Relaxed structures from a DFT study of these cases:
- a 2-atom Pd cluster on β-Si3N4(10-10) with 4.5 NH2 and 4.5 NH per nm²
- a single Pd adatom on β-Si3N4(10-10) with 4.5 NH2 and 4.5 NH per nm²
- a 3-atom Pd cluster on β-Si3N4(10-10) with 4.5 NH2 and 4.5 NH per nm²
- a 4-atom Pd cluster on β-Si3N4(10-10) with 4.5 NH2 and 4.5 NH per nm²
- a 5-atom Pd cluster on β-Si3N4(10-10) with 4.5 NH2 and 4.5 NH per nm²
- a 6-atom Pd cluster on β-Si3N4(10-10) with 4.5 NH2 and 4.5 NH per nm²

They can include metastable forms and reference structures, such as a clean host or a free molecule. Learned potentials proposed many of the starting structures, and made any amorphous part.

A slab (H30N54Pd3Si36, net moment 2 μB), relaxed in r2SCAN+rVV10 with the first 48 atoms held:
123
Lattice="11.5584 0 0 -1.5723 11.451 0 0 0 27.6" pbc="T T F"
H 10.956 0.417 2
H 8.768 2.326 2
H 6.58 4.234 2
H 4.391 6.142 2
H 2.203 8.051 2
H 0.014 9.96 2
H 4.838 0.961 3.159
H 2.649 2.87 3.159
H 0.461 4.778 3.159
H 9.831 6.686 3.159
H 7.642 8.595 3.159
H 5.454 10.504 3.159
Si 10.872 0.317 3.477
Si 8.683 2.225 3.477
Si 6.495 4.134 3.477
Si 4.306 6.042 3.477
Si 2.118 7.951 3.477
Si -0.071 9.859 3.477
N 5.232 0.477 3.956
N 9.247 0.663 3.975
N 3.044 2.386 3.956
N 7.058 2.571 3.975
N 0.855 4.294 3.956
N 4.87 4.48 3.975
N 10.225 6.203 3.956
N 2.681 6.388 3.975
N 8.037 8.111 3.956
N 0.493 8.297 3.975
N 5.848 10.02 3.956
N 9.863 10.205 3.975
N 0.355 1.511 4.179
N 9.725 3.42 4.179
N 7.536 5.328 4.179
N 5.348 7.237 4.179
N 3.159 9.145 4.179
N 0.971 11.054 4.179
Si 1.998 1.186 4.629
Si -0.19 3.095 4.629
Si 9.18 5.004 4.629
Si 6.991 6.912 4.629
Si 4.803 8.82 4.629
Si 2.614 10.729 4.629
Si 6.138 1.516 4.997
Si 3.95 3.425 4.997
Si 1.761 5.333 4.997
Si -0.427 7.242 4.997
Si 8.943 9.15 4.997
Si 6.754 11.059 4.997
N 5.061 2.499 5.941
N 2.88 4.415 5.924
N 0.675 6.313 5.94
N 10.055 8.232 5.947
N 7.26 0.604 5.957
N 7.873 10.15 5.958
N -0.097 3.176 6.345
N 2.149 1.299 6.361
N 9.282 5.09 6.353
N 7.095 6.995 6.362
N 4.911 8.894 6.367
N 2.745 10.822 6.368
Si 3.24 0.357 7.319
Si 1.029 2.25 7.274
Si 10.403 4.174 7.301
Si 8.214 6.072 7.311
Si 6.031 7.978 7.327
Si 3.849 9.884 7.323
Si 3.005 4.568 7.64
Si 7.39 0.732 7.691
Si 5.192 2.644 7.663
Si 0.803 6.438 7.662
Si 10.171 8.346 7.674
Si 7.994 10.276 7.695
N 4.638 4.223 8.073
N 2.457 6.146 8.073
N 9.018 0.4 8.217
N 6.812 2.303 8.161
N 1.936 3.352 8.248
N 0.249 8.006 8.151
N 9.629 9.913 8.173
N 0.129 1.198 8.292
N 9.496 3.143 8.347
N -0.235 5.231 8.287
N 9.122 7.143 8.301
N 6.934 9.067 8.303
N 0.761 10.755 8.348
N 4.747 10.977 8.315
N 4.159 1.419 8.364
N 7.322 5.049 8.389
N 5.145 6.952 8.427
N 2.951 8.862 8.412
Si 1.301 9.188 8.837
Si -0.873 11.116 8.835
H 4.749 0.827 8.949
Si 10.108 1.614 8.87
Si 7.883 3.475 8.859
Si 5.684 5.353 8.857
Si 3.5 7.271 8.87
H 1.35 3.721 9.034
H 9.414 6.735 9.179
H 7.209 8.681 9.197
H 5.079 10.551 9.17
H -0.114 4.956 9.269
Pd 2.773 2.438 10.084
N 5.53 4.986 10.52
N 1.155 8.953 10.543
N -1.067 11.072 10.545
N 10.228 1.692 10.608
N 7.868 3.229 10.567
N 3.305 6.976 10.589
H 4.6 4.699 10.852
H 0.4 8.384 10.895
H 1.033 0.346 11.036
H 10.558 0.811 10.998
H 9.343 1.972 11.026
Pd 0.451 3.08 11.024
H 6.94 3.357 10.957
Pd 2.277 4.862 10.99
H 2.625 7.632 10.976
H -0.946 10.181 11.001
H 8.504 3.841 11.071
H 4.163 7.024 11.124
H 6.038 5.495 11.228
H 1.376 9.704 11.181

A slab (H30N54Pd3Si36), relaxed in r2SCAN+rVV10 with the first 48 atoms held:
123
Lattice="11.5584 0 0 -1.5723 11.451 0 0 0 27.6" pbc="T T F"
H 10.956 0.417 2
H 8.768 2.326 2
H 6.58 4.234 2
H 4.391 6.142 2
H 2.203 8.051 2
H 0.014 9.96 2
H 4.838 0.961 3.159
H 2.649 2.87 3.159
H 0.461 4.778 3.159
H 9.831 6.686 3.159
H 7.642 8.595 3.159
H 5.454 10.504 3.159
Si 10.872 0.317 3.477
Si 8.683 2.225 3.477
Si 6.495 4.134 3.477
Si 4.306 6.042 3.477
Si 2.118 7.951 3.477
Si -0.071 9.859 3.477
N 5.232 0.477 3.956
N 9.247 0.663 3.975
N 3.044 2.386 3.956
N 7.058 2.571 3.975
N 0.855 4.294 3.956
N 4.87 4.48 3.975
N 10.225 6.203 3.956
N 2.681 6.388 3.975
N 8.037 8.111 3.956
N 0.493 8.297 3.975
N 5.848 10.02 3.956
N 9.863 10.205 3.975
N 0.355 1.511 4.179
N 9.725 3.42 4.179
N 7.536 5.328 4.179
N 5.348 7.237 4.179
N 3.159 9.145 4.179
N 0.971 11.054 4.179
Si 1.998 1.186 4.629
Si -0.19 3.095 4.629
Si 9.18 5.004 4.629
Si 6.991 6.912 4.629
Si 4.803 8.82 4.629
Si 2.614 10.729 4.629
Si 6.138 1.516 4.997
Si 3.95 3.425 4.997
Si 1.761 5.333 4.997
Si -0.427 7.242 4.997
Si 8.943 9.15 4.997
Si 6.754 11.059 4.997
N 7.252 0.604 5.948
N 5.066 2.505 5.94
N 2.876 4.407 5.938
N 0.692 6.325 5.945
N 10.053 8.233 5.946
N 7.869 10.145 5.947
N -0.086 3.173 6.35
N 2.131 1.296 6.361
N 9.283 5.083 6.354
N 7.115 7.002 6.362
N 4.923 8.906 6.365
N 2.737 10.816 6.361
Si 3.249 0.374 7.31
Si 1.052 2.281 7.313
Si 10.419 4.175 7.304
Si 8.24 6.085 7.316
Si 6.057 7.998 7.313
Si 3.869 9.917 7.313
Si 7.384 0.746 7.676
Si 5.202 2.642 7.658
Si 2.998 4.539 7.659
Si 0.811 6.446 7.676
Si 10.178 8.365 7.672
Si 7.998 10.287 7.674
N 9.015 0.411 8.15
N 4.644 4.218 8.107
N 2.477 6.13 8.113
N 0.268 8.047 8.115
N 6.831 2.324 8.157
N 9.634 9.949 8.152
N 4.181 1.426 8.282
N 1.956 3.352 8.293
N -0.23 5.246 8.266
N 9.14 7.158 8.314
N 6.957 9.072 8.312
N 4.781 10.975 8.312
N 0.155 1.24 8.368
N 9.525 3.147 8.376
N 7.334 5.061 8.39
N 5.162 6.966 8.397
N 2.97 8.883 8.403
N 0.783 10.789 8.384
Si 5.694 5.374 8.82
Si 3.514 7.301 8.811
Si 1.323 9.206 8.809
Si -0.857 11.125 8.846
Si 10.089 1.577 8.857
Si 7.906 3.488 8.862
H 7.337 8.614 9.131
H 5.181 10.504 9.113
H 4.404 1.079 9.203
H 1.585 3.534 9.227
H 9.471 6.746 9.189
H -0.265 5.136 9.288
N 5.421 5.156 10.523
N 10.054 1.306 10.563
N 7.897 3.249 10.571
N 3.348 7.17 10.574
N 1.194 8.982 10.565
N -0.887 10.88 10.564
H 5.006 4.285 10.818
H 9.136 1.506 10.948
H 3.9 6.368 10.896
H 0.29 9.364 10.873
H 9.744 11.072 10.935
Pd 1.277 6.898 11.005
H 1.321 0.054 11.051
H 10.716 1.895 11.064
H 7.025 3.36 11.063
H 8.639 3.735 11.07
H 3.716 7.984 11.058
H 1.906 9.489 11.085
H 6.103 5.481 11.194
Pd 0.829 4.499 11.513
Pd 10.529 6.114 11.507

A slab (H30N54Pd3Si36), relaxed in r2SCAN+rVV10 with the first 48 atoms held:
123
Lattice="11.5584 0 0 -1.5723 11.451 0 0 0 27.6" pbc="T T F"
H 10.956 0.417 2
H 8.768 2.326 2
H 6.58 4.234 2
H 4.391 6.142 2
H 2.203 8.051 2
H 0.014 9.96 2
H 4.838 0.961 3.159
H 2.649 2.87 3.159
H 0.461 4.778 3.159
H 9.831 6.686 3.159
H 7.642 8.595 3.159
H 5.454 10.504 3.159
Si 10.872 0.317 3.477
Si 8.683 2.225 3.477
Si 6.495 4.134 3.477
Si 4.306 6.042 3.477
Si 2.118 7.951 3.477
Si -0.071 9.859 3.477
N 5.232 0.477 3.956
N 9.247 0.663 3.975
N 3.044 2.386 3.956
N 7.058 2.571 3.975
N 0.855 4.294 3.956
N 4.87 4.48 3.975
N 10.225 6.203 3.956
N 2.681 6.388 3.975
N 8.037 8.111 3.956
N 0.493 8.297 3.975
N 5.848 10.02 3.956
N 9.863 10.205 3.975
N 0.355 1.511 4.179
N 9.725 3.42 4.179
N 7.536 5.328 4.179
N 5.348 7.237 4.179
N 3.159 9.145 4.179
N 0.971 11.054 4.179
Si 1.998 1.186 4.629
Si -0.19 3.095 4.629
Si 9.18 5.004 4.629
Si 6.991 6.912 4.629
Si 4.803 8.82 4.629
Si 2.614 10.729 4.629
Si 6.138 1.516 4.997
Si 3.95 3.425 4.997
Si 1.761 5.333 4.997
Si -0.427 7.242 4.997
Si 8.943 9.15 4.997
Si 6.754 11.059 4.997
N 7.253 0.592 5.947
N 5.067 2.508 5.948
N 2.88 4.415 5.948
N 0.686 6.324 5.947
N 10.063 8.245 5.963
N 7.88 10.148 5.961
N 2.104 1.275 6.341
N -0.089 3.195 6.346
N 2.735 10.814 6.345
N 9.291 5.097 6.358
N 7.102 6.998 6.361
N 4.922 8.913 6.358
Si 3.237 0.355 7.28
Si 1.037 2.272 7.28
Si 10.413 4.182 7.31
Si 8.234 6.094 7.313
Si 6.046 8.005 7.314
Si 3.854 9.904 7.309
Si 7.376 0.722 7.672
Si 5.179 2.604 7.675
Si 2.973 4.527 7.676
Si 0.806 6.448 7.674
Si 10.19 8.379 7.701
Si 8.012 10.282 7.699
N 6.821 2.302 8.13
N 2.447 6.11 8.136
N 9.008 0.406 8.164
N 4.618 4.186 8.189
N 0.27 8.019 8.171
N 9.65 9.958 8.238
N 0.119 1.246 8.311
N 4.14 1.404 8.269
N 1.924 3.333 8.277
N -0.241 5.247 8.304
N 9.143 7.159 8.3
N 6.971 9.06 8.289
N 0.764 10.762 8.31
N 4.767 10.968 8.28
N 9.51 3.16 8.387
N 7.326 5.05 8.385
N 5.131 6.967 8.386
N 2.959 8.874 8.386
Si 10.074 1.581 8.839
Si 7.873 3.46 8.844
Si 5.699 5.404 8.819
Si 3.478 7.295 8.845
Si 1.314 9.222 8.84
Si -0.818 11.189 8.845
H 0.05 4.845 9.185
H 9.376 6.801 9.215
H 3.923 1.399 9.272
H 2.039 3.046 9.258
H 7.078 8.798 9.257
H 4.596 10.945 9.274
N 7.708 3.194 10.534
Pd 4.086 3.551 10.533
N 3.241 7.089 10.534
N 10.074 1.351 10.554
N 5.514 5.181 10.566
N 1.102 9.188 10.557
N -0.613 11.415 10.571
H 6.864 2.796 10.926
H 2.969 6.194 10.921
H 0.068 0.21 11.001
H 9.15 1.401 10.962
H 6.353 4.864 11.039
H 1.287 8.279 10.961
H -0.24 10.565 10.995
H 10.678 1.998 11.055
H 5.095 5.966 11.05
H 1.667 9.873 11.05
H 8.325 3.579 11.23
H 3.575 7.734 11.233
Pd 2.391 1.599 11.26
Pd 3.62 2.982 12.857

A slab (H30N54Pd3Si36), relaxed in r2SCAN+rVV10 with the first 48 atoms held:
123
Lattice="11.5584 0 0 -1.5723 11.451 0 0 0 27.6" pbc="T T F"
H 10.956 0.417 2
H 8.768 2.326 2
H 6.58 4.234 2
H 4.391 6.142 2
H 2.203 8.051 2
H 0.014 9.96 2
H 4.838 0.961 3.159
H 2.649 2.87 3.159
H 0.461 4.778 3.159
H 9.831 6.686 3.159
H 7.642 8.595 3.159
H 5.454 10.504 3.159
Si 10.872 0.317 3.477
Si 8.683 2.225 3.477
Si 6.495 4.134 3.477
Si 4.306 6.042 3.477
Si 2.118 7.951 3.477
Si -0.071 9.859 3.477
N 5.232 0.477 3.956
N 9.247 0.663 3.975
N 3.044 2.386 3.956
N 7.058 2.571 3.975
N 0.855 4.294 3.956
N 4.87 4.48 3.975
N 10.225 6.203 3.956
N 2.681 6.388 3.975
N 8.037 8.111 3.956
N 0.493 8.297 3.975
N 5.848 10.02 3.956
N 9.863 10.205 3.975
N 0.355 1.511 4.179
N 9.725 3.42 4.179
N 7.536 5.328 4.179
N 5.348 7.237 4.179
N 3.159 9.145 4.179
N 0.971 11.054 4.179
Si 1.998 1.186 4.629
Si -0.19 3.095 4.629
Si 9.18 5.004 4.629
Si 6.991 6.912 4.629
Si 4.803 8.82 4.629
Si 2.614 10.729 4.629
Si 6.138 1.516 4.997
Si 3.95 3.425 4.997
Si 1.761 5.333 4.997
Si -0.427 7.242 4.997
Si 8.943 9.15 4.997
Si 6.754 11.059 4.997
N 5.065 2.5 5.946
N 2.877 4.416 5.947
N 10.057 8.233 5.948
N 7.264 0.605 5.962
N 0.692 6.325 5.95
N 7.874 10.153 5.962
N 2.118 1.271 6.344
N -0.084 3.183 6.341
N 9.282 5.104 6.346
N 7.102 7.006 6.359
N 4.914 8.907 6.36
N 2.733 10.823 6.357
Si 3.239 0.364 7.308
Si 1.048 2.263 7.28
Si 10.407 4.18 7.281
Si 8.222 6.088 7.31
Si 6.044 8.001 7.314
Si 3.857 9.913 7.311
Si 7.395 0.739 7.7
Si 5.189 2.632 7.672
Si 2.99 4.512 7.675
Si 0.785 6.436 7.678
Si 10.175 8.353 7.675
Si 7.999 10.287 7.699
N 4.633 4.211 8.127
N 9.034 0.415 8.237
N 6.82 2.314 8.166
N 2.429 6.094 8.188
N 0.257 8.018 8.151
N 9.636 9.924 8.167
N 0.15 1.217 8.311
N 4.151 1.426 8.281
N 9.49 3.153 8.309
N 1.952 3.311 8.268
N -0.265 5.241 8.279
N 9.13 7.152 8.306
N 6.955 9.066 8.298
N 4.781 10.968 8.286
N 7.319 5.067 8.385
N 5.138 6.959 8.389
N 2.94 8.872 8.376
N 0.768 10.785 8.384
Si 10.125 1.646 8.844
Si 7.887 3.489 8.841
Si 5.683 5.367 8.846
Si 3.511 7.311 8.822
Si 1.294 9.208 8.845
Si -0.878 11.125 8.831
H 9.442 6.731 9.171
H 7.176 8.716 9.219
H 3.957 1.425 9.272
H 1.739 3.303 9.272
H -0.137 4.944 9.255
H 4.848 10.737 9.267
N 5.521 5.081 10.533
Pd 1.918 5.439 10.531
N 1.151 9.011 10.55
N -1.109 11.063 10.546
N 10.331 1.872 10.57
N 7.893 3.269 10.556
N 3.308 7.096 10.565
H 4.639 4.755 10.912
H 0.639 8.235 10.946
H 10.705 1.023 10.992
H 9.442 2.12 11.004
H 6.97 3.36 10.964
H 8.516 3.908 11.044
H 2.809 7.869 11.002
H -1.075 10.141 10.954
H 1.049 0.239 11.089
H 4.143 6.849 11.08
H 6.098 5.53 11.227
H 1.247 9.78 11.192
Pd 0.227 3.484 11.26
Pd 1.496 4.835 12.855

A slab (H30N54Pd3Si36, net moment 2 μB), relaxed in PBEsol with the first 48 atoms held:
123
Lattice="11.5584 0 0 -1.5723 11.451 0 0 0 27.6" pbc="T T F"
H 10.956 0.417 2
H 8.768 2.326 2
H 6.58 4.234 2
H 4.391 6.142 2
H 2.203 8.051 2
H 0.014 9.96 2
H 4.838 0.961 3.159
H 2.649 2.87 3.159
H 0.461 4.778 3.159
H 9.831 6.686 3.159
H 7.642 8.595 3.159
H 5.454 10.504 3.159
Si 10.872 0.317 3.477
Si 8.683 2.225 3.477
Si 6.495 4.134 3.477
Si 4.306 6.042 3.477
Si 2.118 7.951 3.477
Si -0.071 9.859 3.477
N 5.232 0.477 3.956
N 9.247 0.663 3.975
N 3.044 2.386 3.956
N 7.058 2.571 3.975
N 0.855 4.294 3.956
N 4.87 4.48 3.975
N 10.225 6.203 3.956
N 2.681 6.388 3.975
N 8.037 8.111 3.956
N 0.493 8.297 3.975
N 5.848 10.02 3.956
N 9.863 10.205 3.975
N 0.355 1.511 4.179
N 9.725 3.42 4.179
N 7.536 5.328 4.179
N 5.348 7.237 4.179
N 3.159 9.145 4.179
N 0.971 11.054 4.179
Si 1.998 1.186 4.629
Si -0.19 3.095 4.629
Si 9.18 5.004 4.629
Si 6.991 6.912 4.629
Si 4.803 8.82 4.629
Si 2.614 10.729 4.629
Si 6.138 1.516 4.997
Si 3.95 3.425 4.997
Si 1.761 5.333 4.997
Si -0.427 7.242 4.997
Si 8.943 9.15 4.997
Si 6.754 11.059 4.997
N 5.065 2.5 5.949
N 2.88 4.413 5.931
N 0.673 6.313 5.946
N 7.264 0.608 5.964
N 10.06 8.238 5.954
N 7.877 10.156 5.966
N -0.093 3.182 6.347
N 2.16 1.301 6.365
N 9.288 5.098 6.357
N 7.096 6.997 6.37
N 4.914 8.893 6.376
N 2.752 10.825 6.377
Si 3.249 0.364 7.334
Si 1.036 2.254 7.278
Si 10.414 4.184 7.31
Si 8.221 6.081 7.323
Si 6.038 7.984 7.344
Si 3.858 9.89 7.339
Si 7.4 0.74 7.702
Si 5.198 2.65 7.675
Si 3.011 4.575 7.653
Si 0.805 6.441 7.671
Si 10.175 8.352 7.686
Si 8.001 10.285 7.708
N 4.651 4.234 8.075
N 2.466 6.162 8.06
N 9.024 0.408 8.241
N 6.82 2.31 8.177
N 0.255 8.011 8.168
N 9.634 9.918 8.198
N 0.13 1.194 8.287
N 1.938 3.357 8.257
N -0.236 5.239 8.319
N 9.123 7.152 8.333
N 6.938 9.074 8.335
N 4.752 10.986 8.343
N 4.179 1.413 8.402
N 9.503 3.152 8.355
N 7.333 5.06 8.413
N 2.966 8.87 8.448
N 0.77 10.756 8.364
N 5.158 6.961 8.465
H 4.833 0.781 8.907
Si 10.123 1.629 8.888
Si 7.892 3.483 8.882
Si 5.692 5.355 8.888
Si 3.503 7.265 8.893
Si 1.31 9.191 8.862
Si -0.863 11.125 8.859
H 1.348 3.716 9.086
H 9.511 6.668 9.145
H 7.31 8.615 9.169
H 5.15 10.511 9.158
H -0.055 4.903 9.291
Pd 2.796 2.39 10.011
N 5.528 4.953 10.55
N 10.266 1.738 10.632
N 7.891 3.242 10.6
N 3.248 6.919 10.608
N 1.167 8.943 10.579
N -1.054 11.126 10.578
H 4.567 4.655 10.841
Pd 2.323 4.831 10.908
H 0.371 8.408 10.919
H 1.042 0.459 11.017
H 10.585 0.836 11.023
H 9.365 2.048 11.038
Pd 0.474 3.07 10.953
H 6.944 3.397 10.971
H 2.534 7.59 10.957
H 8.519 3.892 11.083
H -0.869 10.252 11.066
H 4.094 7.004 11.177
H 1.401 9.706 11.214
H 5.99 5.497 11.278

A slab (H30N54Pd3Si36, net moment 2 μB), relaxed in rev-vdW-DF2 with the first 48 atoms held:
123
Lattice="11.5584 0 0 -1.5723 11.451 0 0 0 27.6" pbc="T T F"
H 10.956 0.417 2
H 8.768 2.326 2
H 6.58 4.234 2
H 4.391 6.142 2
H 2.203 8.051 2
H 0.014 9.96 2
H 4.838 0.961 3.159
H 2.649 2.87 3.159
H 0.461 4.778 3.159
H 9.831 6.686 3.159
H 7.642 8.595 3.159
H 5.454 10.504 3.159
Si 10.872 0.317 3.477
Si 8.683 2.225 3.477
Si 6.495 4.134 3.477
Si 4.306 6.042 3.477
Si 2.118 7.951 3.477
Si -0.071 9.859 3.477
N 5.232 0.477 3.956
N 9.247 0.663 3.975
N 3.044 2.386 3.956
N 7.058 2.571 3.975
N 0.855 4.294 3.956
N 4.87 4.48 3.975
N 10.225 6.203 3.956
N 2.681 6.388 3.975
N 8.037 8.111 3.956
N 0.493 8.297 3.975
N 5.848 10.02 3.956
N 9.863 10.205 3.975
N 0.355 1.511 4.179
N 9.725 3.42 4.179
N 7.536 5.328 4.179
N 5.348 7.237 4.179
N 3.159 9.145 4.179
N 0.971 11.054 4.179
Si 1.998 1.186 4.629
Si -0.19 3.095 4.629
Si 9.18 5.004 4.629
Si 6.991 6.912 4.629
Si 4.803 8.82 4.629
Si 2.614 10.729 4.629
Si 6.138 1.516 4.997
Si 3.95 3.425 4.997
Si 1.761 5.333 4.997
Si -0.427 7.242 4.997
Si 8.943 9.15 4.997
Si 6.754 11.059 4.997
N 2.88 4.415 5.936
N 7.261 0.605 5.967
N 5.063 2.501 5.952
N 0.676 6.314 5.951
N 10.056 8.232 5.957
N 7.874 10.151 5.968
N 2.152 1.303 6.372
N -0.095 3.179 6.355
N 9.282 5.092 6.362
N 7.095 6.995 6.372
N 4.911 8.894 6.377
N 2.745 10.824 6.378
Si 3.248 0.367 7.34
Si 1.037 2.26 7.297
Si 10.411 4.183 7.321
Si 8.221 6.081 7.331
Si 6.038 7.986 7.347
Si 3.857 9.893 7.344
Si 7.402 0.744 7.708
Si 5.204 2.658 7.68
Si 3.017 4.583 7.658
Si 0.815 6.451 7.68
Si 10.183 8.358 7.691
Si 8.006 10.289 7.712
N 4.656 4.244 8.088
N 2.475 6.166 8.091
N 9.032 0.415 8.239
N 6.828 2.321 8.18
N 0.265 8.024 8.173
N 9.644 9.93 8.193
N 0.143 1.214 8.338
N 1.944 3.366 8.282
N -0.225 5.242 8.314
N 9.131 7.155 8.327
N 6.94 9.08 8.329
N 4.753 10.991 8.343
N 4.168 1.432 8.394
N 9.512 3.162 8.394
N 7.339 5.07 8.44
N 0.777 10.773 8.395
N 5.163 6.972 8.478
N 2.968 8.881 8.464
Si 10.12 1.628 8.919
Si 7.894 3.489 8.907
Si 5.696 5.367 8.906
Si 3.512 7.284 8.919
Si 1.313 9.202 8.885
Si -0.861 11.128 8.883
H 4.765 0.832 8.983
H 1.354 3.74 9.076
H 9.407 6.754 9.222
H 7.204 8.699 9.238
H 5.081 10.564 9.21
H -0.118 4.973 9.309
Pd 2.78 2.435 10.126
N 7.863 3.227 10.624
N 5.527 4.979 10.572
N 3.295 6.972 10.646
N 1.155 8.949 10.599
N -1.08 11.063 10.599
N 10.223 1.692 10.67
H 4.581 4.692 10.891
H 0.388 8.373 10.939
H 6.917 3.348 10.997
H 2.605 7.641 11.021
H -0.972 10.156 11.047
H 1.022 0.334 11.11
H 10.536 0.793 11.056
H 9.322 1.981 11.075
Pd 0.43 3.078 11.082
H 8.485 3.854 11.143
Pd 2.265 4.878 11.051
H 4.157 7.035 11.192
H 1.367 9.706 11.247
H 6.025 5.499 11.293

A slab (H30N54Pd3Si36), relaxed in PBEsol with the first 48 atoms held:
123
Lattice="11.5584 0 0 -1.5723 11.451 0 0 0 27.6" pbc="T T F"
H 10.956 0.417 2
H 8.768 2.326 2
H 6.58 4.234 2
H 4.391 6.142 2
H 2.203 8.051 2
H 0.014 9.96 2
H 4.838 0.961 3.159
H 2.649 2.87 3.159
H 0.461 4.778 3.159
H 9.831 6.686 3.159
H 7.642 8.595 3.159
H 5.454 10.504 3.159
Si 10.872 0.317 3.477
Si 8.683 2.225 3.477
Si 6.495 4.134 3.477
Si 4.306 6.042 3.477
Si 2.118 7.951 3.477
Si -0.071 9.859 3.477
N 5.232 0.477 3.956
N 9.247 0.663 3.975
N 3.044 2.386 3.956
N 7.058 2.571 3.975
N 0.855 4.294 3.956
N 4.87 4.48 3.975
N 10.225 6.203 3.956
N 2.681 6.388 3.975
N 8.037 8.111 3.956
N 0.493 8.297 3.975
N 5.848 10.02 3.956
N 9.863 10.205 3.975
N 0.355 1.511 4.179
N 9.725 3.42 4.179
N 7.536 5.328 4.179
N 5.348 7.237 4.179
N 3.159 9.145 4.179
N 0.971 11.054 4.179
Si 1.998 1.186 4.629
Si -0.19 3.095 4.629
Si 9.18 5.004 4.629
Si 6.991 6.912 4.629
Si 4.803 8.82 4.629
Si 2.614 10.729 4.629
Si 6.138 1.516 4.997
Si 3.95 3.425 4.997
Si 1.761 5.333 4.997
Si -0.427 7.242 4.997
Si 8.943 9.15 4.997
Si 6.754 11.059 4.997
N 7.253 0.594 5.953
N 5.068 2.51 5.957
N 2.882 4.417 5.959
N 0.689 6.329 5.954
N 10.066 8.25 5.969
N 7.882 10.152 5.969
N 2.111 1.278 6.344
N 2.747 10.817 6.349
N -0.082 3.202 6.35
N 9.296 5.1 6.364
N 7.107 6.996 6.368
N 4.929 8.911 6.363
Si 3.246 0.359 7.287
Si 1.045 2.277 7.287
Si 10.419 4.187 7.321
Si 8.243 6.1 7.325
Si 6.055 8.009 7.325
Si 3.863 9.906 7.32
Si 7.384 0.727 7.683
Si 5.181 2.598 7.693
Si 2.968 4.525 7.694
Si 0.807 6.452 7.686
Si 10.192 8.385 7.714
Si 8.017 10.286 7.713
N 6.829 2.307 8.143
N 9.014 0.41 8.186
N 4.615 4.182 8.22
N 2.449 6.114 8.156
N 0.272 8.022 8.192
N 0.121 1.247 8.312
N 4.141 1.4 8.295
N 1.911 3.338 8.31
N -0.243 5.253 8.337
N 9.151 7.157 8.334
N 6.984 9.054 8.316
N 9.654 9.963 8.259
N 0.769 10.759 8.311
N 4.779 10.966 8.296
N 9.518 3.166 8.409
N 7.336 5.054 8.407
N 5.138 6.97 8.405
N 2.969 8.878 8.41
Si 5.707 5.407 8.839
Si 10.084 1.586 8.863
Si 7.879 3.462 8.871
Si 3.483 7.296 8.873
Si 1.321 9.227 8.863
Si -0.806 11.198 8.86
H 0.159 4.765 9.142
H 9.531 6.688 9.159
H 7.224 8.684 9.235
H 3.88 1.426 9.308
H 2.085 2.997 9.288
H 4.699 10.858 9.304
Pd 4.116 3.573 10.481
N 0.996 0.003 10.588
N 10.107 1.367 10.588
N 7.707 3.177 10.566
N 5.503 5.17 10.589
N 3.248 7.083 10.57
N 1.107 9.214 10.588
H 6.829 2.801 10.938
H 2.953 6.178 10.947
H 0.083 0.261 11.009
H 9.173 1.461 10.996
H 1.309 8.296 10.996
H -0.199 10.584 11.007
H 10.729 2.035 11.061
H 6.348 4.851 11.076
H 5.047 5.957 11.064
H 1.694 9.912 11.063
Pd 2.413 1.611 11.199
H 8.298 3.603 11.276
H 3.574 7.735 11.28
Pd 3.653 2.982 12.796
